Simulation summary

Q: What does HISS give for a ruthenium interstitial in monoclinic hafnium oxide (P2$_1$/c, #14) (spin magnetic moments of 1 and 0 μB in charge states +1 and 0, respectively) (remark: such values missed their lab check)?
A: The structural relaxation energy of the q = +1 state from the atomic positions of the q = 0 state is 0.95 eV, the S (q = +1, from the q = 0 geometry) is 25, the effective vibrational energy ħΩ of the charge +1 state along the +1/0 configuration coordinate is 30 meV, the structural relaxation energy of the q = 0 state from the atomic positions of the q = +1 state is 0.97 eV, the S (q = 0, from the q = +1 geometry) is 26 and the effective vibrational energy ħΩ of the charge 0 state along the +1/0 configuration coordinate is 31 meV.

Q: What does HSE give for a scandium interstitial in silicon (spin magnetic moments of 2 and 3 μB in charge states +1 and 0, respectively) (remark: the spin is unsure; such values missed their lab check)?
A: The structural relaxation energy of the q = +1 state from the atomic positions of the q = 0 state is 0.06 eV, the S (q = +1, from the q = 0 geometry) is 2.0, the effective vibrational energy ħΩ of the charge +1 state along the +1/0 configuration coordinate is 28 meV, the structural relaxation energy of the q = 0 state from the atomic positions of the q = +1 state is 0.05 eV, the S (q = 0, from the q = +1 geometry) is 1.8 and the effective vibrational energy ħΩ of the charge 0 state along the +1/0 configuration coordinate is 27 meV.

Task: estimate the HSE result for the phosphorus–vacancy complex (P$_\text{Si}$–V$_\text{O}$) in α-quartz silica (P3$_2$21, #154) (spin-polarized, total moment 0 μB at charge state +1 and 1 μB at charge state 0, not the lowest-energy structure but a metastable one at charge state 0) (remark: from an extrapolated curve; such values missed their lab check).
Answer: structural relaxation energy of the q = 0 state from the atomic positions of the q = +1 state 2.32 eV and S (q = 0, from the q = +1 geometry) 85

Task: estimate the HSE result for Au on Si's site in β-Si3N4 (P63/m) (net spin 0 μB at charge -1 and 1 μB at charge -2, in a metastable form at charge -1) (remark: a lower electronic state was found; such values missed their lab check).
Answer: structural relaxation energy of the q = -1 state from the atomic positions of the q = -2 state 0.65 eV, S (q = -1, from the q = -2 geometry) 18, effective vibrational energy ħΩ of the charge -1 state along the -1/-2 configuration coordinate 28 meV, structural relaxation energy of the q = -2 state from the atomic positions of the q = -1 state 0.66 eV, S (q = -2, from the q = -1 geometry) 19 and effective vibrational energy ħΩ of the charge -2 state along the -1/-2 configuration coordinate 26 meV

Task: estimate the DD-r2SCAN result for a nitrogen vacancy in gallium nitride (spin magnetic moments of 0 and 1 μB in charge states +1 and 0, respectively) (remark: such values missed their lab check).
Answer: structural relaxation energy of the q = +1 state from the atomic positions of the q = 0 state 0.82 eV, S (q = +1, from the q = 0 geometry) 28, effective vibrational energy ħΩ of the charge +1 state along the +1/0 configuration coordinate 25 meV, effective vibrational energy ħΩ of the charge 0 state along the +1/0 configuration coordinate 25 meV and PL band width W(0 K) for hole capture by the 0 state 0.41 eV

Task: estimate the r²SCAN result for interstitial Pt in 4H-SiC (P63mc) (net spin 0 μB at charge 0 and 1 μB at charge -1) (remark: such values missed their lab check).
Answer: structural relaxation energy of the q = 0 state from the atomic positions of the q = -1 state 0.67 eV, S (q = 0, from the q = -1 geometry) 22, effective vibrational energy ħΩ of the charge 0 state along the 0/-1 configuration coordinate 27 meV, effective vibrational energy ħΩ of the charge -1 state along the 0/-1 configuration coordinate 29 meV and PL band width W(0 K) for hole capture by the -1 state 0.36 eV

Task: estimate the DD-r2SCAN result for the tin–vacancy complex (Sn$_\text{Ga}$–V$_\text{O}$) in IGZO (P2/m, #10) (ordered cations, at the O site with nearest neighbours 2 Ga + 2 Zn (d$_{avg}$ = 1.99 Å), spin moment 1 μB in the +2 charge state and 0 μB in the +1 charge state) (remark: one charge is never the lowest (negative U); the pair isn't bound at some charges; such values missed their lab check).
Answer: structural relaxation energy of the q = +2 state from the atomic positions of the q = +1 state 1.07 eV, S (q = +2, from the q = +1 geometry) 43, effective vibrational energy ħΩ of the charge +2 state along the +2/+1 configuration coordinate 21 meV, structural relaxation energy of the q = +1 state from the atomic positions of the q = +2 state 1.13 eV, S (q = +1, from the q = +2 geometry) 42 and effective vibrational energy ħΩ of the charge +1 state along the +2/+1 configuration coordinate 23 meV